When In₃NiRh₂Y₃ (P6̄2m) is calculated with r2SCAN meta-GGA, the density of states N(E) averaged over approximately E_F ± 0.2 eV is 0.588 states/eV per atom.
When the (100) surface of ScAuAg (P4/nmm) (3.5 Å film) is calculated with HSE06 hybrid DFT, the density of states N(E) averaged over approximately E_F ± 0.2 eV is 0.695 states/eV per atom.
We ran HISS on the (10-10) surface of W6Ag (R-3) (10.3 Å film) and found that its density of states N(E) averaged over approximately E_F ± 0.2 eV is 0.481 states/eV per atom.
We ran r2SCAN+SOC on CaPbZn (P6₃mc) and found that its density of states N(E) averaged over approximately E_F ± 0.2 eV is 0.112 states/eV per atom.
We ran DFT-LDA on Cu4In (Imma) and found that its density of states N(E) averaged over approximately E_F ± 0.2 eV is 0.298 states/eV per atom.
When Ir₅MoTi₄(110) surface (P4/mmm) (slab thickness = 4.0 Å) is calculated with HSE06 hybrid DFT (remark: doubtful), the density of states N(E) averaged over approximately E_F ± 0.2 eV is 0.609 states/eV per atom.
We ran DFT (PBEsol) on the (10-10) surface of BaPt2In (P63/mmc) (12.0 Å film) and found that its density of states N(E) averaged over approximately E_F ± 0.2 eV is 0.574 states/eV per atom.
When the (101) surface of Zr4NiAg (P4/mcc) (4.1 Å film) is calculated with r2SCAN meta-GGA, the density of states N(E) averaged over approximately E_F ± 0.2 eV is 1.255 states/eV per atom.
When AlBMn (C2/m) is calculated with DFT-LDA, the density of states N(E) averaged over approximately E_F ± 0.2 eV is 0.241 states/eV per atom.
We ran r2SCAN meta-GGA on a slab cut parallel to the (001) plane of SnTaTi (≈7 Å thick, Sn → Al substitution at the outermost Sn sites) and found that its density of states N(E) averaged over approximately E_F ± 0.2 eV is 1.367 states/eV per atom.
When Cu₅Pt₄(100) surface (I4/mmm) (slab thickness = 15.8 Å) is calculated with HISS, the density of states N(E) averaged over approximately E_F ± 0.2 eV is 0.388 states/eV per atom.
When AlCuPdZn(110) surface (F4̄3m) (slab thickness = 8.4 Å) is calculated with DFT (PBEsol), the density of states N(E) averaged over approximately E_F ± 0.2 eV is 0.347 states/eV per atom.